Calculated properties

compound; space group; case; method; remark; result
ScZrC2; R-3m; -; DFT (r2SCAN); -; heat of formation -0.66 eV per atom
Mg7Th2O11; P4/nmm; -; r2SCAN+U; -; average volume per atom 11.0 A^3/atom
Bi15MoSb16Te48; Cm; -; r2SCAN+rVV10; the magnetic order is undecided; total magnetic moment per atom 0.04 μ_B/atom
Sr7MgBi4I4; Pc; -; hybrid DFT (HSE06); -; calculated band gap with SOC 1.19 eV
MoNiPd; Pmmn; (111) surface, no spin; DFT (r2SCAN); -; workfunction 4.47 eV
Pt2NiGa; I4/mmm; -; DFT (r2SCAN); -; "density 15.60 g/cm^3; signed distance to the hull of all other phases (positive above) 15 meV atom⁻¹; cohesion energy 5.17 eV per atom; Fermi-level density of states 0.49 per eV per atom"
Fe6GaSb3; P4/mmm; -; DFT (r2SCAN); -; "modulus of rigidity 23 GPa; Young's modulus (Y) 63 GPa"
ZnBeSnSiN4; I-4; (112) surface; DFT (r2SCAN); may be polar; surface energy γ 2.51 J/m2
Na2Ni2Mo3O12; Pna2_1; -; r2SCAN+U; the magnetic order is undecided; total magnetic moment per atom 0.00 μ_B/atom
IrAsSe; Pca2_1; -; G₀W₀@r2SCAN (with r2SCAN's spin-orbit coupling added); -; "smallest direct bandgap in single-shot GW (G₀W₀) with spin–orbit effects 2.34 eV; calculated minimum direct gap minus fundamental gap from G0W0 with spin-orbit coupling 0.63 eV"
Cs2Sc5Th3As4Te6; R-3m; -; DFT (r2SCAN); -; Fermi-level density of states 0.36 per eV per atom
Sc5Ir2Ga5(130); Immm; -; DFT (r2SCAN); on (130), with the saddle 0.11 eV below the gas; dissociative adsorption barrier of gas-phase H2 (r2SCAN) 0 eV
HfN2; I4/mcm; (001) surface; DFT (r2SCAN); -; surface energy γ 1.17 J/m2
Mg2Ti3Ga2C2; P-3m1; -; DFT (r2SCAN); -; average volume per atom 14.9 A^3/atom
RbTm5S8; C2/m; -; r2SCAN+rVV10; 4f levels left out; calculated energy band gap 2.46 eV
Zn2FeRu(P2O7)2; P-1; -; r2SCAN+D4; -; "maximum atomic magnetic moment μ_max 3.33 μB; net magnetization 0.00 T; min(E_non-FM) − EFM -1 meV per magnetic atom"